First-principles data

Within HSEsol, Cs3 Nd1 O8 P2 in #11 is found to have a volumetric mass density of 5.24 g cm⁻³ and an E_compound − E_competing phases of -17 meV per atom. Within r²SCAN+rVV10, Sr2Ni in C2/m is found to have a volumetric mass density of 3.54 g cm⁻³, an E_compound − E_competing phases of 34 meV per atom, a cohesive energy per atom of 2.91 eV atom⁻¹ and a Fermi-level density of states of 0.57 per eV per atom. Within r2SCAN, CaY2Ge4O12 in Cmme is found to have a volumetric mass density of 4.57 g cm⁻³, an E_compound − E_competing phases of 14 meV per atom and a cohesive energy per atom of 5.75 eV atom⁻¹. Within r2SCAN, Ge1 N2 Sc3 in #194 is found to have a formation energy of -1.71 eV atom⁻¹. Within r2SCAN, Al2 C3 N6 in #167 is found to have a κL along a at 300 K (BTE, r2SCAN) of 12.59 W/(m·K), a lattice contribution to the thermal conductivity along b at 300 K (Boltzmann transport, r2SCAN meta-GGA) of 12.59 W/(m·K), a c-axis phonon thermal conductivity κph at T = 300 K (Boltzmann transport equation, r²SCAN meta-GGA) of 18.84 W/(m·K), a phonon mean free path at 50% cumulative lattice thermal conductivity at 300 K (BTE, r2SCAN) of 28.8 nm, an isotopically pure average lattice thermal conductivity at 300 K (r2SCAN, BTE) of 14.69 W/(m·K) and a relative weight of four-phonon processes in the scattering of heat-conducting phonons at 300 K (r2SCAN Boltzmann transport) of 14.8 %. Within Meep, on r²SCAN, Ge3 Ti3 V2 in #193 (gap: HSE06, wavelength: 193, period: 100, width: 30, height: 150) is found to have a wire-grid extinction ratio (ER) at λ = 193 nm of 25.4 dB and a wire-grid polarizer transmittance at 193 nm of 31 %. Within anisotropic Eliashberg theory in r²SCAN, I3 La4 Si2 in #164 is found to have an anisotropic Eliashberg Tc (r2SCAN) of 0.0 K. Hf3Ag4 in I4/mmm was studied in r2SCAN (remark: the magnetic order is undecided), where its maximum magnetic moment on an individual atom equals 0.20 Bohr magnetons, its μ_0M_s equals 0.00 T, its unsigned degree of spin polarisation at EF equals 0.00 % and its lowest energy among non-FM spin configurations, referenced to FM equals -1 meV per magnetic atom. As3 O1 Sr3 Ta1 in #62 was studied in derived from AMSET without the carriers' screening of phonons (r²SCAN's bands fitted to HSE06's, with spin-orbit coupling), and from the phonons' Boltzmann equation (r²SCAN+rVV10), where its ZT_max (p-type, T = 600 K, κph scaled from 300 K) equals 0.068. Nb1 Ru6 Sc5 in #71 was studied in r2SCAN, where its magnetic moment per atom equals 0.00 μB per atom. Within r2SCAN, Ca1 O4 Sr3 in #44 is found to have a κL along a at 300 K (BTE, r2SCAN) of 10.59 W/(m·K), a lattice contribution to the thermal conductivity along b at 300 K (Boltzmann transport, r2SCAN meta-GGA) of 18.36 W/(m·K), a c-axis phonon thermal conductivity κph at T = 300 K (Boltzmann transport equation, r²SCAN meta-GGA) of 9.95 W/(m·K), a phonon mean free path at 50% cumulative lattice thermal conductivity at 300 K (BTE, r2SCAN) of 85.0 nm, an isotopically pure average lattice thermal conductivity at 300 K (r2SCAN, BTE) of 13.02 W/(m·K) and a four-phonon contribution to the total scattering rate of heat-carrying phonons at 300 K (r2SCAN) of 6.07 %. Fe1 Na1 O4 Sn1 in #26 was studied in r²SCAN+U, where its magnetic moment per atom equals 0.00 μB per atom. RbHg2In4 in I4/mmm was studied in r²SCAN+rVV10, where its volumetric mass density equals 8.06 g cm⁻³, its E_compound − E_competing phases equals 116 meV per atom, its cohesive energy per atom equals 1.91 eV atom⁻¹ and its Fermi-level density of states equals 0.49 per eV per atom. Within r2SCAN, Bi1 O12 Pm6 in #148 is found to have a volumetric mass density of 7.26 g cm⁻³, an E_compound − E_competing phases of 20 meV per atom and a Fermi-level density of states of 0.42 per eV per atom. In6 La5 Sr1(0 0 1) in #71 was studied in r2SCAN, where its E_surf equals 0.76 J m⁻². As1 In1 Te1 Zn1 in #160 was studied in r2SCAN, where its rigidity modulus equals 26 GPa and its Young's modulus equals 68 GPa.